PET-OMat-S (machine-learned potential) run on SrAu5 [P6/mmm], +1.5% uniaxial strain along [0001] finished: strain energy = 0.783 meV per atom, σ (uniaxial, tension positive) = 0.798 GPa
MACE-MPA-0 (machine-learned potential) run on zinc blende HgSe [F-43m], biaxial ε_∥ = +4.5%, (001) plane finished: strain energy = 12.15 meV per atom, average in-plane normal stress (+ tensile, − compressive) = 1.392 GPa